First-principles data

## CHCHCHC(ads) → CHCHC(ads) + CH(ads) on TiSi(210) (Si termination, cell axes b < c < a)
r²SCAN+rVV10//rev-vdW-DF2 results
remark: not checked against measurements
ΔE_r (each adsorbed species calculated separately): 0.54 eV

## surface decomposition of CH3F* to CH3* + F* on the Al termination of θ-CuAl2(001)
rev-vdW-DF2 results
remark: not checked against measurements
ΔE_r (each adsorbed species calculated separately): -2.43 eV

## disordered RuO2 layer on Ru(0001), with 3.8 OH per nm² (a model of ruthenium's native oxide), reaction [C2H3O2]* + Hf(NMe2)4 → NMe2* + [C2H3O2]Hf(NMe2)3* (Hf(NMe2)4 = tetrakis(dimethylamido)hafnium) at a full inhibitor layer of acetic acid (bound by AcOH + OH* → C2H3O2* + H2O; 3.8 per nm²), 1.57 nm² cell
optB88-vdW//r²SCAN+rVV10 results
remark: not checked against measurements; its electronic state is in doubt; one patch of a glass that a learned potential made; other bonds change too
adsorbed-product state energy with respect to the isolated reactants: -1.71 eV

## reaction Ta(N(CH3)2)4(NH)* → Ta(N(CH3)2)3(NH)* + N(CH3)2* on N-terminated ε-TaN(10-11)
optB88-vdW//rev-vdW-DF2 results
remark: this method puts whole depositions too far uphill
ΔE_r (each adsorbed species calculated separately): -2.14 eV

## otherwise H-passivated Si(001) 2×1 strained −1.5% in plane, reaction Cl* + H* → HCl(g) (recombinative desorption) with one atom from each of two neighbouring top atoms that aren't dimerised (SiH-Cl and SiH-H), 2.29 nm² cell
rev-vdW-DF2//r²SCAN+rVV10 results
remark: not checked against measurements
reaction energy ΔE_r to the isolated products: 0.85 eV
reaction energy to the adsorbed products, before desorption: 0.73 eV
ΔE_des of the gaseous product: 0.12 eV

## the reaction C2* → 2 C* on Si-terminated NiSi2(111)
RPBE//rev-vdW-DF2 results
remark: not checked against measurements
ΔE_r (each adsorbed species calculated separately): 1.64 eV

## amorphous HfO2 with 6.7 OH per nm², reaction [C4H10N]* + Hf(NMe2)4 → NMe2* + [C4H10N]Hf(NMe2)3 (Hf(NMe2)4 = tetrakis(dimethylamido)hafnium) at a full inhibitor layer of butylamine (bound by BuNH2 + OH* → C4H10N* + H2O; 4.2 per nm²), less one molecule per cell,, 1.19 nm² cell
rev-vdW-DF2//r²SCAN+rVV10 results
remark: not checked against measurements; in the adsorbed product the ligand only bridges to the surface; one patch of a glass that a learned potential made
adsorbed-product state energy with respect to the isolated reactants: -0.26 eV

## Ru(CH2CHCCH2)(a) → Ru(a) + CH2CHCCH2(a) on the (10-15) face of ruthenium
r²SCAN+rVV10//rev-vdW-DF2 results
remark: this method puts whole depositions too far uphill
ΔE_r (each adsorbed species calculated separately): -0.01 eV

## bare Mo(110), reaction MoCl5 → MoCl4* + Cl* at a full inhibitor layer of trimethoxy(phenyl)silane (bound by SiPh(OMe)3 → SiC9H13O3* + ½ H2; 1.3 per nm²), 1.54 nm² cell
optB88-vdW//r²SCAN+rVV10 results
remark: not checked against measurements; other bonds change too
adsorbed-product state energy with respect to the isolated reactants: -5.89 eV

## reaction Mo(Cp)* → Mo(cyclo[CCHCHCHCH])* + H* on Si-terminated hexagonal MoSi2(10-11)
RPBE//rev-vdW-DF2 results
remark: this method puts whole depositions too far uphill
ΔE_r (each adsorbed species calculated separately): 0.18 eV

## amorphous Al2O3 with 7.2 OH per nm², reaction MoCl5 → MoCl4* + Cl* at a full inhibitor layer of butyl(dimethylamino)dimethylsilane (bound by SiMe2(nBu)(NMe2) + H* → SiC6H15* + C2H7N; 2.7 per nm²), less one molecule per cell,, 1.11 nm² cell
rev-vdW-DF2//r²SCAN+rVV10 results
remark: not checked against measurements; one patch of a glass that a learned potential made; the reference layer relaxed to a lower form; the slab has a lower form
adsorbed-product state energy with respect to the isolated reactants: -0.59 eV

## the reaction Mo((CH3)3CN)(NH)* → Mo((CH3)3CN)* + NH* on Mo/N-terminated β-Mo2N(001)
optB88-vdW//rev-vdW-DF2 results
remark: this method puts whole depositions too far uphill; the program warned about an electronic state
ΔE_r (each adsorbed species calculated separately): 0.89 eV